At the r²SCAN level, a neutral Cu-on-U antisite defect (Cu_U) in Cu₄AuU (F-43m) (24-atom host supercell, chemical potentials taken from the elemental phases) (remark: not the ground state; doubtful: it includes the strain energy of another functional's geometry) shows an E_form of -0.81 eV.

At the rev-vdW-DF2 level, ZrTiTe4 (P2/m) shows a N(E) within ~0.4 eV of EF of 0.474 states/eV per atom.

At the SOGGA level, substitutional Au on the Ir site (Au_Ir) (site 2 of 2) in Ir₆FeW (P4/mmm) (1/24 substitution) (remark: doubtful: it includes the strain energy of another functional's geometry) shows an energy of substitution of 1.12 eV.

At the HSE06 level, substitutional Se on the O site (Se_O) (site 2 of 2) in bismuth phosphate (Cmcm) (3.12% Se substitution) shows an average nearest-neighbor distance at the doped site of 2.176 Å and a ΔV_atom/V_atom of 7.039 %.

According to r²SCAN, a (001)-oriented film of Nb₁₁Ta (roughly 15 Å in thickness, outermost Nb sites occupied by W) has a work function Φ of 4.01 eV.

At the HSE06 level, Ca5Au2 (P-1) shows a N(E) within ~0.4 eV of EF of 0.650 states/eV per atom.

According to PBEsol, FeLaBa₂O₆ (Fm-3m) (remark: not the ground state) has a maximum local spin moment of 2.320 μB.

According to HISS, CuY₂O₄ (Cmce) has a computed electronic band gap of 0.00 eV.

According to PBEsol, Pd substituting for Au in ZrAuAl2 (P4/mmm) (1 in 8) has a N(E) within ~0.4 eV of EF of 0.407 states/eV per atom.

At the PBEsol level, substitutional Ge on the Cu site (Ge_Cu) in CdCu₂SiS₄ (Pmn2₁) (1/8 substitution) (remark: doubtful) shows a net spin magnetisation per cell of 0.260 μB and a maximum local spin moment of 0.059 μB.

At the HSE06 level, a neutral Sr vacancy (8-fold site) in Sr2ZnIn2 (C2/m) (30-atom cell) shows a N(E) within ~0.4 eV of EF of 0.549 states/eV per atom.

According to PBEsol, Zn₂CdSSe₂ (I-4m2) has a lowest zone-centre optic mode frequency (negative when imaginary) of 47.11 cm-1.

According to AM05, BaSrSn4O6 (Amm2) has an electron effective mass of 0.19 m_0.

According to BEEF-vdW, substitutional Zn on the Au site (Zn_Au) (site 3 of 3) in SnGa₃Au₄Ca₂ (C222) (1/12 substitution) has a N(E) within ~0.4 eV of EF of 0.411 states/eV per atom.

At the HSE06 level, the (100) perovskite sodium iron trifluoride surface (11.3 Å thick film) shows a mean distance to the closest neighbouring atom of 2.045 Å, a geometric slab thickness excluding atomic radii of 10.35 Å and a shortest interatomic contact of 1.899 Å.

At the HISS+SOC level, a (10-10)-oriented film of Pt₃GeBi₅ (~11 Å thick, indexed on the ordered crystal's axes, outermost Bi replaced by Sn) shows a computed electronic band gap of 0.00 eV.

According to PBEsol, a neutral Zn vacancy defect (Vac_Zn) (site 8 of 8) in ordered ZnS₀.₃₇₅Se₀.₅Te₀.₁₂₅ (Pm) (32-atom host supercell, chemical potentials taken from the elemental phases) (remark: doubtful) has an E_form of 2.64 eV.

At the MS-B86bl level, the (110) Al₂AgMn surface (P4/mmm) (7.9 Å thick film) (remark: doubtful) shows a near-EF spin polarization of -30.17 %.

At the PET-OMat-S (machine-learned potential) level, substitutional Ga on the Si site (Ga_Si) in Mg₂SiTe₄ (I-42m) (1/8 substitution) shows an energy of substitution of -0.49 eV.

At the PBEsol level, Ni₂Co₃Si₁₀ (I4/mmm) shows a N(E) within ~0.4 eV of EF of 0.212 states/eV per atom, a polycrystalline shear modulus in the Voigt-Reuss-Hill approximation of 80.42 GPa, an E_Hill of 210.9 GPa, a c11 of 308.7 GPa, a c12 of 99.76 GPa and a c13 of 151.1 GPa.

At the HSE06 level, a (100)-oriented film of Al₂Y₄O (~11 Å thick, indexed on the ordered crystal's axes, outermost Y replaced by In) shows a computed electronic band gap of 0.00 eV.

At the HSEsol level, the (101) Pb₂AlZr₅ surface (I4/mcm) (12.3 Å thick film) shows a work function Φ of 3.63 eV.

According to PBEsol, Ga₈Al₄As₂BiSb₉ (P3m1) (intermediate pair configuration) has a computed gap between the highest occupied and lowest unoccupied levels of 0.000 eV.

According to N12, the (010) Pt₂YCa surface (Amm2) (9.6 Å thick film) has a work function Φ of 3.20 eV.